Computed values

Within hybrid DFT (HSE06), Mo$_2$Ru$_2$Nb$_3$ (R$\bar{3}$m, rhombohedral) is found to have a C$_{33}$ of 378.0 GPa, a C$_{44}$ of 117.9 GPa, a ν$_{VRH}$ of 0.314, a polycrystalline longitudinal sound velocity of 6.210 km s⁻¹, a S-wave velocity of the polycrystalline material of 3.232 km s⁻¹ and a Debye characteristic temperature from elastic data of 430.4 K.

AlTaTi (P6$_3$/mmc, hexagonal) was studied in WC, where its C$_{33}$ equals 339.9 GPa, its C$_{44}$ equals 71.46 GPa, its ν$_{VRH}$ equals 0.262, its polycrystalline longitudinal sound velocity equals 5.632 km s⁻¹, its S-wave velocity of the polycrystalline material equals 3.199 km s⁻¹ and its Debye characteristic temperature from elastic data equals 416.5 K.

Ti$_2$LaBaN$_5$ (P4/mmm, tetragonal) was studied in DFT-PBEsol, where its C$_{33}$ equals 231.7 GPa, its C$_{44}$ equals 79.59 GPa, its ν$_{VRH}$ equals 0.312, its polycrystalline longitudinal sound velocity equals 6.532 km s⁻¹, its S-wave velocity of the polycrystalline material equals 3.413 km s⁻¹ and its Debye characteristic temperature from elastic data equals 472.6 K.

Within DFT (r2SCAN), Zr6NO (R-3) is found to have a C$_{33}$ of 224.9 GPa, a C$_{44}$ of 79.93 GPa, a ν$_{VRH}$ of 0.292, a polycrystalline longitudinal sound velocity of 5.878 km s⁻¹, a S-wave velocity of the polycrystalline material of 3.185 km s⁻¹ and a Debye characteristic temperature from elastic data of 402.8 K.

Within DFT-PBEsol, Nb2Fe3Mo (R-3m) is found to have a C$_{33}$ of 421.8 GPa, a C$_{44}$ of 86.67 GPa, a ν$_{VRH}$ of 0.322, a polycrystalline longitudinal sound velocity of 6.535 km s⁻¹, a S-wave velocity of the polycrystalline material of 3.349 km s⁻¹ and a Debye characteristic temperature from elastic data of 470.2 K.

Sc$_4$Sb$_2$PS (P4/mmm, tetragonal) was studied in hybrid DFT (HSE06), where its C$_{33}$ equals 193.1 GPa, its C$_{44}$ equals 41.36 GPa, its ν$_{VRH}$ equals 0.234, its polycrystalline longitudinal sound velocity equals 5.841 km s⁻¹, its S-wave velocity of the polycrystalline material equals 3.441 km s⁻¹ and its Debye characteristic temperature from elastic data equals 406.1 K.

Within DFT-PBEsol, Al$_4$GaN$_2$As$_3$ (I$\bar{4}$m2, tetragonal) is found to have a C$_{33}$ of 135.4 GPa, a C$_{44}$ of 57.18 GPa, a ν$_{VRH}$ of 0.287, a hardness (Vickers, empirical estimate) of 7.701 GPa, a polycrystalline longitudinal sound velocity of 6.405 km s⁻¹ and a S-wave velocity of the polycrystalline material of 3.500 km s⁻¹.

Within DFT-PBEsol, ZnNaAgSiTe$_4$ (I$\bar{4}$, tetragonal) is found to have a C$_{33}$ of 59.65 GPa, a C$_{44}$ of 5.98 GPa, a ν$_{VRH}$ of 0.393, a polycrystalline longitudinal sound velocity of 3.132 km s⁻¹, a S-wave velocity of the polycrystalline material of 1.313 km s⁻¹ and a Debye characteristic temperature from elastic data of 141.1 K.

Cs$_2$O (R$\bar{3}$m, rhombohedral) (on the lattice of Rb2O) was studied in DFT-PBEsol, where its C$_{33}$ equals 17.36 GPa, its C$_{44}$ equals 4.06 GPa, its ν$_{VRH}$ equals 0.342, its polycrystalline longitudinal sound velocity equals 2.069 km s⁻¹, its S-wave velocity of the polycrystalline material equals 1.014 km s⁻¹ and its Debye characteristic temperature from elastic data equals 107.3 K.

Within DFT-PBEsol, PdHgIn4 (P4/mmm) is found to have a C$_{33}$ of 72.23 GPa, a C$_{44}$ of 26.31 GPa, a ν$_{VRH}$ of 0.339, a polycrystalline longitudinal sound velocity of 3.146 km s⁻¹, a S-wave velocity of the polycrystalline material of 1.552 km s⁻¹ and a Debye characteristic temperature from elastic data of 180.3 K.

Pd$_8$W (I4/mmm, tetragonal) (on the lattice of WRu8) was studied in DFT (r2SCAN), where its C$_{33}$ equals 380.6 GPa, its C$_{44}$ equals 145.4 GPa, its ν$_{VRH}$ equals 0.352, its polycrystalline longitudinal sound velocity equals 5.598 km s⁻¹, its S-wave velocity of the polycrystalline material equals 2.674 km s⁻¹ and its Debye characteristic temperature from elastic data equals 373.1 K.

Within hybrid DFT (HSE06), Zr6RuSi2 (P-62m) is found to have a C$_{33}$ of 162.4 GPa, a C$_{44}$ of 70.21 GPa, a ν$_{VRH}$ of 0.307, a polycrystalline longitudinal sound velocity of 5.589 km s⁻¹, a S-wave velocity of the polycrystalline material of 2.947 km s⁻¹ and a Debye characteristic temperature from elastic data of 364.3 K.